bare Ru(0001), surface Ru atom (bonded to 9 Ru, and to Ti of the adsorbate; level with the adsorbate-free surface's top heavy atom) beside the adsorbed product of the step Ti(NMe2)4 → Ti(NMe2)3* + NMe2*, coverage 0.99 per nm²
functional: r²SCAN ΔSCF on r²SCAN+rVV10 geometries
remark: its lab check passed, but had no case like this; the product may have lower forms
core-level Ru 3d5/2 binding energy (from the Fermi level, calibrated to one measured line): 279.57 eV
core-level Ru 3d5/2 binding-energy shift (relative to the substrate's own line): -0.42 eV
initial-state part of the Ru 3d5/2 shift (relative to the substrate's own line): -0.44 eV
final-state (screening) part of the Ru 3d5/2 shift (relative to the substrate's own line): 0.02 eV